Computed values

Calculations on a neutral Br vacancy in cubic Fr₂LaAgBr₆ (francium lanthanum silver bromide) [#225] (40 atoms per supercell) with PBEsol yield a total spin magnetic moment of the cell of 1 μB and a largest on-site spin moment of 0.276 μB.